PBEsol run on InAlPSb(112̄0) (P3m1), film thickness 6.4 Å finished: calculated minimum direct energy gap = 1.035 eV
LDA run on Ta₅Ti₂C₇ (R3̄m), Si-for-C substitution (site 1 of 4), 14.3% Si doping finished: density of electronic states g(E) within roughly 0.4 eV on either side of the Fermi level = 0.374 states/eV per atom
PBEsol run on In₄GaAs₂N₃ (C2/m) finished: density of electronic states g(E) within roughly 0.4 eV on either side of the Fermi level = 0.228 states/eV per atom
r2SCAN run on Cd4S3Te (R3m), As substituting for S (site 2 of 3), 1 in 12 finished: lattice parameter along the a axis = 4.257 Å, c-axis length = 42.53 Å, mean dopant–neighbour distance over the 4 closest atoms = 2.559 Å, atomic volume change ΔΩ/Ω_0 = 0.621 %
HISS run on Zr₈Au(110) (I4/mmm), film thickness 13.5 Å finished: vacuum work function = 3.75 eV
WC run on Al₂BAs₃(010) (Imm2), film thickness 17.1 Å finished: calculated minimum direct energy gap = 0.721 eV
SevenNet-l3i5 (machine-learned potential) run on TiNbMoZn (P4mm) finished: elastic constant C44 = 24.56 GPa, VRH Poisson's ratio = 0.422, longitudinal acoustic velocity (polycrystalline average) = 4.952 km/s, v_t (polycrystal) = 1.818 km/s, Debye temperature (elastic) = 242.4 K
r2SCAN run on ordered Cd₀.₈Hg₀.₂Te(010) (Cm), film thickness 9.2 Å finished: VBM depth below vacuum = 5.47 eV
LDA run on HfTiS₂Se₂ (P2/m), In-for-Ti substitution, 1-in-4 replacement finished: density of electronic states g(E) within roughly 0.4 eV on either side of the Fermi level = 0.254 states/eV per atom
WC run on TaW₂Mo₃C₃ (Cm), neutral Mo vacancy (site 2 of 3), 27-atom simulation cell, with respect to the elemental phases (remark: doubtful: it includes the strain energy of another functional's geometry) finished: formation enthalpy = 2.91 eV
WC run on CoGaGe (F4̄3m) (remark: doubtful: it includes the strain energy of another functional's geometry) finished: formation energy per atom = -0.21 eV atom⁻¹
rev-vdW-DF2 run on Ba₂IrBiO₆ (P1̄) (remark: doubtful: it includes the strain energy of another functional's geometry) finished: formation energy per atom = -1.93 eV atom⁻¹
HSE06 run on Ti₃Nb₂Al₂C₃ (R3m), neutral C vacancy (site 2 of 3), 40 atoms per supercell finished: density of electronic states g(E) within roughly 0.4 eV on either side of the Fermi level = 0.311 states/eV per atom
optB86b-vdW run on α-GeS, Bi-for-Ge substitution, 1-in-16 replacement (remark: doubtful: it includes the strain energy of another functional's geometry) finished: substitutional energy = 0.60 eV
SevenNet-l3i5 (machine-learned potential) run on YBi3O4Se2 (Amm2) finished: bulk modulus B = 73 GPa
HSE06 run on NiBi₂O₆(001) (P4₂/mnm), film thickness 14.7 Å finished: calculated energy gap = 0.00 eV